Simulation summary

optB86b-vdW run on hcp Dy in P63/mmc, hexagonal (remark: 4f moments left out) finished: spin moment of Dy = 0.00 μB; vs experiment: ordered moment = 9.5 μB (hexagonal, for Dy, neutron diffraction)